DFT results

When hafnium iridium arsenide (Hf₄IrAs) (P4/mcc, tetragonal) is calculated with r²SCAN+rVV10, the E_form is -0.79 eV per atom.

We ran MS-B86bl on hafnium zirconium vanadium selenide (HfZrVSe₆) (R3, rhombohedral) (remark: doubtful: it includes the strain energy of another functional's geometry) and found that its E_form is -1.05 eV per atom.

When the Ca-Hf-Zr-Ir compound Ca₂HfZr₃Ir₄ (C222, orthorhombic) is calculated with DFT-r2SCAN, the E_form is -0.82 eV per atom.

We ran MACE-MPA-0 (machine-learned potential) on zirconium niobium tin telluride (ZrNbSn₂Te₈) (Pm, monoclinic) (remark: doubtful: it includes the strain energy of another functional's geometry) and found that its E_form is -0.37 eV per atom.

When In2B2As3Sb (Cm) is calculated with DFT-PBEsol, the E_form is 0.20 eV per atom.

We ran r²SCAN+D3(BJ) on a 2D form of titanium platinum selenide (TiPtSe₄) (C2/m, monoclinic) (1 layer) and found that its E_form is -0.74 eV per atom.

When CaCuAuSiSe₄ (C2, monoclinic) is calculated with PET-OMat-S+D3(BJ) (machine-learned potential), the E_form is -0.63 eV per atom.

When barium iridium zinc nitride (Ba₂IrZnN) (P4/mmm, tetragonal) is calculated with DFT (LDA) (remark: doubtful: it includes the strain energy of another functional's geometry), the E_form is -0.54 eV per atom.

We ran DFT-PBEsol on Tl₅AgO₂S (P4/mmm, tetragonal) and found that its E_form is -0.21 eV per atom.

When AgBi₂S₃F (P2₁/m, monoclinic) is calculated with GAM (remark: doubtful: it includes the strain energy of another functional's geometry), the E_form is -0.60 eV per atom.

When Ni3CuAl3 (R3m) is calculated with PET-OMat-S (machine-learned potential), the E_form is -0.10 eV per atom.

When AgCuAl2S4 (I-42m) is calculated with DFT-r2SCAN, the E_form is -0.92 eV per atom.

We ran MS-PBEl on CaMgSb (I4/mmm) (remark: doubtful: it includes the strain energy of another functional's geometry) and found that its E_form is -0.73 eV per atom.

We ran vdW-DF-cx on HfTa₄C₃N (Cm, monoclinic) (remark: doubtful: it includes the strain energy of another functional's geometry) and found that its E_form is -0.93 eV per atom.

We ran DFT-PBEsol on gold tin antimonide (AuSnSb) (Pbca, orthorhombic) and found that its E_form is -0.16 eV per atom.

When the Pd-Ag-Sn compound Pd₃Ag₂Sn (Cmmm, orthorhombic) is calculated with r²SCAN+SOC, the E_form is -0.29 eV per atom.

When CdP2 (Pna21) is calculated with SevenNet-l3i5 (machine-learned potential), the E_form is -0.15 eV per atom.

When rubidium palladium hydride (Rb₂PdH₄) (I4/mmm, tetragonal) is calculated with DFT-HSE06, the E_form is -0.35 eV per atom.

When the Au-Cu-Mg-Zn compound Au₂Cu₄MgZn (C222, orthorhombic) is calculated with DFT (LDA) (remark: doubtful: it includes the strain energy of another functional's geometry), the E_form is -0.16 eV per atom.

When AgGaO2 (Pna21) is calculated with SCAN+rVV10 (remark: doubtful: it includes the strain energy of another functional's geometry), the E_form is -1.35 eV per atom.

When potassium iron ruthenium oxide (K₂FeRuO₆) (R3m, rhombohedral) is calculated with rSCAN (remark: doubtful: it includes the strain energy of another functional's geometry), the E_form is -1.38 eV per atom.

When Cu₂HgSiSe₂Te₂ (Fmm2, orthorhombic) is calculated with DFT-PBEsol, the E_form is -0.17 eV per atom.

When Au3InAl (P21/m) is calculated with DFT (LDA) (remark: doubtful: it includes the strain energy of another functional's geometry), the E_form is -0.23 eV per atom.

When niobium ruthenium phosphide (NbRuP) (Pnma, orthorhombic) is calculated with DFT-PBEsol, the E_form is -0.94 eV per atom.